## W2ZrS3Se3, 2D form
GFN1-xTB (tight binding) results
calculated E_g (direct): 0.642 eV

## ordered NbAs0.25P0.75 in C2, No. 5, biaxial ε_∥ = +2%, (010) plane
DFT-PBEsol results
remark: doubtful
electronic density of states near the Fermi level (within about 0.2 eV): 0.122 states/eV per atom

## VNbO4 in P2_1, No. 4, alternating spin-up and spin-down (001) planes
DFT-r2SCAN results
remark: doubtful: it includes the strain energy of another functional's geometry
ΔE with respect to the FM-initialized state: 45.11 meV per V atom

## rock salt lead sulphide, P = 4 GPa
PET-OMat-S (machine-learned potential) results
shear modulus (VRH average): 27.84 GPa
Hill Young's modulus E_H: 73.23 GPa
single-crystal elastic constant C11: 164.3 GPa
single-crystal elastic constant C12: 17.02 GPa
single-crystal elastic constant C44: 12.50 GPa
ν_VRH: 0.315
expt.: PbS (Fm-3m) at ambient pressure: Young's modulus = 70.2 GPa (300 K, ultrasonic pulse-echo), C11 = 124 GPa, C44 = 24.8 GPa (300 K), Poisson's ratio = 0.28 (300 K, ultrasonic pulse-echo); PbS (cubic, Fm-3m) at ambient pressure: C12 = 29.8 GPa; PbS (galena, Fm-3m) at ambient pressure: shear modulus = 31.9 GPa (single crystal, 298 K)

## h-TiAl2
DFT-PBEsol results
electronic density of states near the Fermi level (within about 0.2 eV): 0.436 states/eV per atom

## NbW3S8 in Pmm2, No. 25, biaxial ε_∥ = +1.2%, (010) plane
GFN1-xTB (tight binding) results
calculated band gap E_g: 0.0 eV

## Ca3Ga2O5Cl2 in I4/mmm
r2SCAN+D3(BJ) results
effective mass of electrons: 0.42 m_e

## Ba2LaTaO6 in C2/m, No. 12, biaxial ε_∥ = +1%, (001) plane
DFT-PBEsol results
cell volume per atom: 16 Å^3/atom

## InGaZnO4 (indium gallium zinc oxide) in R3m, No. 160, biaxial ε_∥ = -1.5%, (0001) plane
PBE+D3(BJ) results
effective mass of electrons: 0.18 m_e
expt.: unstrained InGaZnO4 (amorphous): electron mass = 0.34 m_e

## Mo2NbN3 in P-6, No. 174
DFT-r2SCAN results
cell volume per atom: 11 Å^3/atom

## Pb2ZrTiO6 (lead zirconate titanate 50/50) in R3m, No. 160
rSCAN results
remark: doubtful: it includes the strain energy of another functional's geometry
E_form: -2.7 eV atom⁻¹

## SnSi5 in I-4m2, No. 119
GFN1-xTB (tight binding) results
cell volume per atom: 23 Å^3/atom

## ordered HfSe1.5S0.5, 2D form, uniaxial strain of +1.6% parallel to the shortest primitive vector
DFT-PBEsol results
direction-averaged hole mass m_h (harmonic mean): 0.188 m_e
total energy per atom referenced to zero strain: 1.901 meV atom⁻¹
uniaxial stress (tension positive): 1.128 N/m

## InGaTe2 in C2/m
vdW-DF-cx results
electronic density of states near the Fermi level (within about 0.2 eV): 0.447 states/eV per atom

## GaAlAsSb in R3m, No. 160, biaxial ε_∥ = -1%, (10-10) plane
DFT-PBEsol results
total energy per atom referenced to zero strain: 2.139 meV atom⁻¹
average of the two in-plane principal stresses (tension taken as positive): -1.275 GPa

## Zr2SnSiO8 in Pmmm
SevenNet-0 (machine-learned potential) results
remark: without LO-TO splitting
top zone-centre optical mode: 804 1/cm

## Ni2InSb in Pmn21, -3% uniaxial strain along [001]
DFT-PBEsol results
electronic density of states near the Fermi level (within about 0.2 eV): 0.452 states/eV per atom
total energy per atom referenced to zero strain: 2.262 meV atom⁻¹

## InCu7O4 in C2/m
DFT-r2SCAN results
calculated E_g (direct): 0.695 eV

## ordered InSe0.5S0.5 in P3m1, No. 156, P3m1 chemical order, 33% hetero-pairs
PBE+D3(BJ) results
ρ_calc: 5.064 g/cm^3
average nearest-neighbour interatomic distance: 2.597 Å
cell parameter a: 3.957 Å
unit cell dimension c: 32.96 Å

## Sc2Ge2Te5 in P-3m1, No. 164
r2SCAN+rVV10 results
calculated band gap E_g: 0.7 eV

## NiAl4 in C2/m, No. 12, P = 5 GPa
DFT (LDA) results
electronic density of states near the Fermi level (within about 0.2 eV): 0.355 states/eV per atom

## ordered GeS0.25Te0.75 in Pm, No. 6, biaxial ε_∥ = +1.5%, (010) plane
rev-vdW-DF2 results
total energy per atom referenced to zero strain: 2.496 meV atom⁻¹
average of the two in-plane principal stresses (tension taken as positive): 1.038 GPa

## BiSbS3, 2D form
DFT-PBEsol results
E_vac − E_VBM: 5.8 eV

## C (carbon), 2D form, uniaxial strain of +4.8% in the sheet plane, transverse to the shortest primitive vector, no Poisson relaxation
LCBOP (force field) results
remark: without LO-TO splitting
top zone-centre optical mode: 1452 1/cm